Simulation summary

Formula	Space group	System	Functional	Remark	Result
monoclinic As<sub>2</sub>In<sub>2</sub>KORb	Cm, monoclinic	+2.25% shear strain between [010] and [100]	WC	-	energy difference ΔE with respect to the unstrained lattice 0.777 meV atom⁻¹; τ 0.406 GPa
tetragonal BeS<sub>5</sub>Zn<sub>4</sub>	I-4m2, tetragonal	+2.4% biaxial strain in the (001) plane	DFT (r2SCAN)	-	energy difference ΔE with respect to the unstrained lattice 6.748 meV atom⁻¹; average of the two in-plane principal stresses (tension taken as positive) 2.379 GPa
trigonal Se	P3<sub>1</sub>21, trigonal	-3% biaxial strain in the (0001) plane, other dimensions held	DFT (LDA)	doubtful: it relaxed to a cell whose proportions differ from the given one's by over 8%	energy difference ΔE with respect to the unstrained lattice 11.97 meV atom⁻¹; average of the two in-plane principal stresses (tension taken as positive) -2.682 GPa
scheelite LuO<sub>4</sub>V	-	+3% shear strain between [100] and [001]	DFT (PBEsol)	-	energy difference ΔE with respect to the unstrained lattice 1.843 meV atom⁻¹; τ 1.756 GPa
trigonal ordered ZnS<sub>0.5</sub>Se<sub>0.5</sub>	P3m1, trigonal	+0.75% uniaxial strain along [0001]	Stillinger-Weber (force field)	-	energy difference ΔE with respect to the unstrained lattice 0.442 meV atom⁻¹; longitudinal stress in uniaxial tension (+) or compression (−) 0.950 GPa
B19 TiAu	Pmma	+1.5% biaxial strain in the (001) plane	PET-OMat-S (machine-learned potential)	-	energy difference ΔE with respect to the unstrained lattice 4.333 meV atom⁻¹; average of the two in-plane principal stresses (tension taken as positive) 2.678 GPa
tetragonal HfO<sub>4</sub>Si	I4<sub>1</sub>/amd, tetragonal	+2% biaxial strain in the (100) plane	DFT (LDA)	-	energy difference ΔE with respect to the unstrained lattice 14.37 meV atom⁻¹; average of the two in-plane principal stresses (tension taken as positive) 10.73 GPa
layered hexagonal MgMoN<sub>2</sub>	-	-4.5% biaxial strain in the (10-10) plane	optB88-vdW	-	energy difference ΔE with respect to the unstrained lattice 78.74 meV atom⁻¹; average of the two in-plane principal stresses (tension taken as positive) -30.51 GPa
tetragonal BaO<sub>2</sub>	I4/mmm, tetragonal	+1.5% shear strain between [001] and [110]	OFR2	-	energy difference ΔE with respect to the unstrained lattice 0.349 meV atom⁻¹; τ 0.464 GPa
Li2SnO3	Cmmm	+2.4% uniaxial strain along [100]	DFT (r2SCAN)	-	energy difference ΔE with respect to the unstrained lattice 4.407 meV atom⁻¹; longitudinal stress in uniaxial tension (+) or compression (−) 5.498 GPa
cubic InN	F-43m, cubic	-4.5% biaxial strain in the (110) plane	PBEsol+D3(BJ)	-	energy difference ΔE with respect to the unstrained lattice 47.09 meV atom⁻¹; average of the two in-plane principal stresses (tension taken as positive) -10.57 GPa
AlCV<sub>2</sub> MAX phase	-	-2% uniaxial strain along [11-20]	PET-MAD-S 1.6 (machine-learned potential)	-	energy difference ΔE with respect to the unstrained lattice 4.666 meV atom⁻¹; longitudinal stress in uniaxial tension (+) or compression (−) -6.424 GPa
trigonal B<sub>3</sub>P<sub>2</sub>Sb	P3m1, trigonal	+1.5% biaxial strain in the (0001) plane	AM05	-	energy difference ΔE with respect to the unstrained lattice 6.460 meV atom⁻¹; average of the two in-plane principal stresses (tension taken as positive) 5.009 GPa
tetragonal MoO<sub>8</sub>SiY<sub>2</sub>	I-4, tetragonal	+2.4% biaxial strain in the (001) plane, other dimensions held	DFT (r2SCAN)	-	energy difference ΔE with respect to the unstrained lattice 16.20 meV atom⁻¹; average of the two in-plane principal stresses (tension taken as positive) 8.746 GPa
tetragonal In<sub>2</sub>N<sub>4</sub>ScY	P4mm, tetragonal	-2% biaxial strain in the (001) plane	DFT (PBEsol)	-	energy difference ΔE with respect to the unstrained lattice 9.839 meV atom⁻¹; average of the two in-plane principal stresses (tension taken as positive) -6.340 GPa
CaMgSe2	P4/mmm	-1.5% biaxial strain in the (100) plane	PET-OMAD-S+D3(BJ) (machine-learned potential)	-	energy difference ΔE with respect to the unstrained lattice 4.058 meV atom⁻¹; average of the two in-plane principal stresses (tension taken as positive) -2.020 GPa
FrInO2	I-42d	+2% uniaxial strain along [100], other dimensions held	DFT (r2SCAN)	-	energy difference ΔE with respect to the unstrained lattice 2.656 meV atom⁻¹; longitudinal stress in uniaxial tension (+) or compression (−) 1.929 GPa
monoclinic Ag<sub>2</sub>AsBiO<sub>6</sub>	C2, monoclinic	+2.4% uniaxial strain along [100], other dimensions held	DFT (r2SCAN)	-	energy difference ΔE with respect to the unstrained lattice 5.189 meV atom⁻¹; longitudinal stress in uniaxial tension (+) or compression (−) 4.936 GPa
tetragonal ordered CdSn<sub>0.5</sub>Ge<sub>0.5</sub>P<sub>2</sub>	I-4, tetragonal	+1.2% biaxial strain in the (100) plane	DFT (r2SCAN)	-	energy difference ΔE with respect to the unstrained lattice 2.054 meV atom⁻¹; average of the two in-plane principal stresses (tension taken as positive) 1.128 GPa
rhombohedral C<sub>6</sub>HfSi<sub>5</sub>	R3, rhombohedral	+1.5% biaxial strain in the (0001) plane	DFT (PBEsol)	-	energy difference ΔE with respect to the unstrained lattice 7.433 meV atom⁻¹; average of the two in-plane principal stresses (tension taken as positive) 7.043 GPa
monoclinic AsBa<sub>4</sub>BrClRh	P2/m, monoclinic	-1% uniaxial strain along [010]	DFT (PBEsol)	-	energy difference ΔE with respect to the unstrained lattice 0.419 meV atom⁻¹; longitudinal stress in uniaxial tension (+) or compression (−) -0.391 GPa
trigonal Mg<sub>2</sub>Pd<sub>3</sub>Sb	P-3m1, trigonal	+2.4% biaxial strain in the (0001) plane, other dimensions held	PET-MAD-S 1.6 (machine-learned potential)	-	energy difference ΔE with respect to the unstrained lattice 12.62 meV atom⁻¹; average of the two in-plane principal stresses (tension taken as positive) 4.771 GPa
rhombohedral AgLuSSe	R-3m, rhombohedral	+1.5% biaxial strain in the (11-20) plane	PET-MAD-S 1.6 (machine-learned potential)	-	energy difference ΔE with respect to the unstrained lattice 1.733 meV atom⁻¹; average of the two in-plane principal stresses (tension taken as positive) 0.840 GPa
orthorhombic ordered Ta<sub>3</sub>Te<sub>1.5</sub>S<sub>0.5</sub>	Amm2, orthorhombic	-3% uniaxial strain along [010]	rVV10	doubtful	energy difference ΔE with respect to the unstrained lattice 12.47 meV atom⁻¹